* triclinic KEu(SeO4)2 [P-1]: DFT (r2SCAN) volume 14.8 Å³/atom
* RbYTe2O8 [C2/c]: DFT (r2SCAN) energy above hull 0.0 meV/atom, cohesive energy 4.54 eV/atom, density 5.79 g/cm³, formation energy with spin-orbit coupling -1.846 eV/atom